First-principles data

Crystal	System	Theory	Remark	Result
(100) silicon with a 2×1 dimer reconstruction and every dimer atom singly H-terminated	etch step H(g) → H (on the site's neighbour Si), with the surface's Si-Si parted (the first reaction of H• near the Si-Si back bond of (*Si)2(*SiH)SiH; biaxially strained by +2%), simulation box with 1.23 nm² in-plane area	r2SCAN+rVV10	-	change in outward dipole moment per cell from the initial surface to the adsorbed products -0.06 e Å
(110)-oriented Si with an otherwise H-saturated surface	reaction SnH3* + H* → SnH2* + H2(g) (elimination from an adsorbed fragment; the group's H leaves with the other site's H) at two bonded surface atoms (Ge-SnH3 and Ge-H), simulation box cross-sectional area: 1.25 nm2	r2SCAN+rVV10	the path's product lies well above the lowest	outward dipole moment change Δμ per cell after the reaction step, relative to the surface before it, excluding any gas-phase product 0.18 e Å
Ge(110):H (1 H per top Ge)	etch step (*Ge)(*GeH)GeF2 + HF(g) + HF(g) → (*Ge)GeF3 + *GeH2 + HF(g) (HF breaking the Ge-Ge chain bond, with a second HF as the proton's relay; once the site has reacted with 1 HF), simulation box with 1.36 nm² in-plane area	r2SCAN+rVV10	-	change in outward dipole moment per cell from the initial surface to the transition state -0.15 e Å; change in outward dipole moment per cell after the reaction step and removal of any gaseous product, relative to the surface before the step -0.20 e Å
hydroxylated monoclinic-phase HfO₂(001) at 7.6 bridging OH per nm²	reaction O-H* + O-Si(SiCl3)Cl2* → (O)2Si(SiCl3)Cl* + HCl (later ligand exchange; following O-H* + Si2Cl6 → O-Si(SiCl3)Cl2* + HCl; the grafted Si is bonded to two O and one OH of the surface; SiCl3 = trichlorosilyl), simulation box cross-sectional area: 1.06 nm2	r2SCAN+rVV10	-	outward dipole moment change Δμ per cell after the reaction step, relative to the surface before it, excluding any gas-phase product 0.27 e Å
clean AlN(0001)-2×2 with Al adatoms	neutral As atom on N's site, 1.00 nm² cell	r2SCAN+rVV10	includes a rearrangement of the surface	change in the cell's outward dipole (with As in the second atomic layer, from the slab with As in the sixth atomic layer) 0.09 e Å; change in the cell's outward dipole (with As in the fourth atomic layer, from the slab with As in the sixth atomic layer) -0.09 e Å